With DFT-r2SCAN, we obtain for titanium ruthenium nickel boride (Ti2Ru4Ni2B) (I4/mmm, no. 139) a wavenumber of the lowest-lying optical phonon at the Brillouin zone centre (negative if imaginary) of 90.50 cm-1. With MACE-MPA-0 (machine-learned potential), we obtain for Mg2O8Sb2Sr (P-3, no. 147) a wavenumber of the lowest-lying optical phonon at the Brillouin zone centre (negative if imaginary) of 66.84 cm-1. With MACE-MPA-0 (machine-learned potential), we obtain for intermetallic V3Hf4Ga (Pmmm, no. 47) a wavenumber of the lowest-lying optical phonon at the Brillouin zone centre (negative if imaginary) of 47.14 cm-1. Calculations on Cs2CuAuI6 (I4/mmm) with DFT-PBEsol yield a wavenumber of the lowest-lying optical phonon at the Brillouin zone centre (negative if imaginary) of 22.22 cm-1. Calculations on YLuAu4O8 (I-4) with SevenNet-l3i5 (machine-learned potential) yield a wavenumber of the lowest-lying optical phonon at the Brillouin zone centre (negative if imaginary) of 93.36 cm-1. Calculations on AgCu2Sb4 (R-3m) with PET-OMat-S (machine-learned potential) yield a wavenumber of the lowest-lying optical phonon at the Brillouin zone centre (negative if imaginary) of 41.35 cm-1. Calculations on Ti3Ru2Tl3 (P-62m) with MACE-MPA-0 (machine-learned potential) yield a wavenumber of the lowest-lying optical phonon at the Brillouin zone centre (negative if imaginary) of 48.93 cm-1. With DFT-PBEsol, we obtain for strontium copper tin germanide (Sr2Cu2SnGe3) (Amm2, no. 38) a wavenumber of the lowest-lying optical phonon at the Brillouin zone centre (negative if imaginary) of 58.01 cm-1. Calculations on intermetallic LaYBi2 (P4/mmm, no. 123) with PET-OMat-S (machine-learned potential) yield a wavenumber of the lowest-lying optical phonon at the Brillouin zone centre (negative if imaginary) of 43.44 cm-1. Calculations on intermetallic CuTi4Al5 (P4/mmm, no. 123) with DFT-PBEsol yield a wavenumber of the lowest-lying optical phonon at the Brillouin zone centre (negative if imaginary) of 85.49 cm-1. With PET-OMat-S (machine-learned potential), we obtain for zirconium chromium nitride (ZrCrN2) (P-6, no. 174) a wavenumber of the lowest-lying optical phonon at the Brillouin zone centre (negative if imaginary) of 159.6 cm-1. Calculations on Cs3NbO2S2 (Imm2, no. 44) with PET-MAD-S 1.6 (machine-learned potential) (remark: doubtful: it relaxed to a cell whose proportions differ from the given one's by over 8%) yield a wavenumber of the lowest-lying optical phonon at the Brillouin zone centre (negative if imaginary) of -39.94 cm-1.